chalcopyrite As$_2$MgSn by ensemble Monte Carlo (on r²SCAN's valleys corrected by HSE06) => fall of the electrons' velocity between the field of its maximum and twice that field at 600 K 33 %, maximum drift velocity of electrons at 600 K 1.16 10⁷ cm/s, field at which electrons reach 90% of their maximum velocity at 600 K 8.3 kV/cm, electron mobility along the field by Monte Carlo at 600 K 1500 cm²/(V s), field at the electrons' peak velocity at 600 K 12 kV/cm, mean energy of electrons at 100 kV/cm and 600 K 0.656 eV
monoclinic P$_3$Sr [C2/m, monoclinic] by ensemble Monte Carlo (on r²SCAN's valleys corrected by HSE06) => fall of the electrons' velocity between the field of its maximum and twice that field at 600 K 9 %, maximum drift velocity of electrons at 600 K 0.618 10⁷ cm/s, field at which electrons reach 90% of their maximum velocity at 600 K 90 kV/cm, electron mobility along the field by Monte Carlo at 600 K 100 cm²/(V s), mean energy of electrons at 100 kV/cm and 600 K 0.205 eV, mean velocity of electrons over their first 50 nm at 100 kV/cm and 600 K 0.63 10⁷ cm/s
tetragonal AlGa$_3$P$_4$ [I$\bar{4}$2m, tetragonal] by ensemble Monte Carlo (on r²SCAN's valleys corrected by HSE06) => fall of the electrons' velocity between the field of its maximum and twice that field at 600 K 12 %, maximum drift velocity of electrons at 600 K 0.697 10⁷ cm/s, field at which electrons reach 90% of their maximum velocity at 600 K 93 kV/cm, electron mobility along the field by Monte Carlo at 600 K 110 cm²/(V s), mean energy of electrons at 100 kV/cm and 600 K 0.158 eV, mean velocity of electrons over their first 50 nm at 100 kV/cm and 600 K 0.66 10⁷ cm/s
tetragonal AsKMg [P4/nmm, tetragonal] by ensemble Monte Carlo (on r²SCAN's valleys corrected by HSE06) => fall of the electrons' velocity between the field of its maximum and twice that field at 600 K 31 %, maximum drift velocity of electrons at 600 K 0.91 10⁷ cm/s, field at which electrons reach 90% of their maximum velocity at 600 K 47 kV/cm, electron mobility along the field by Monte Carlo at 600 K 190 cm²/(V s), field at the electrons' peak velocity at 600 K 62 kV/cm, mean energy of electrons at 100 kV/cm and 600 K 0.668 eV
tetragonal AsMgNa [P4/nmm, tetragonal] by ensemble Monte Carlo (on r²SCAN's valleys corrected by HSE06) => fall of the electrons' velocity between the field of its maximum and twice that field at 600 K 20 %, maximum drift velocity of electrons at 600 K 0.826 10⁷ cm/s, field at which electrons reach 90% of their maximum velocity at 600 K 39 kV/cm, electron mobility along the field by Monte Carlo at 600 K 210 cm²/(V s), mean energy of electrons at 100 kV/cm and 600 K 0.491 eV, mean velocity of electrons over their first 50 nm at 100 kV/cm and 600 K 1.49 10⁷ cm/s